Computed values

compound; space group; method; result
C14H22Cd2N6O12; P-1; r2SCAN+rVV10 shifted to the HSE06 gap; "static index of refraction (electronic only) 1.66; clamped-ion dielectric permittivity ε(∞) 2.76; refractive index at 589 nm 1.68; birefringence in the long-wavelength limit 0.147; Δn at 589 nm 0.158; Abbe value 42"
orthorhombic Au₂BiSb; Pmmn, No. 59; r2SCAN+rVV10; "gold 5d density of states at the Fermi energy per eV per gold atom 0.11; bismuth 6s density of states at the Fermi energy per eV per bismuth atom 0.026; bismuth 6p density of states at the Fermi energy per eV per bismuth atom 0.56; antimony 5s density of states at the Fermi energy per eV per antimony atom 0.041; antimony 5p density of states at the Fermi energy per eV per antimony atom 0.57"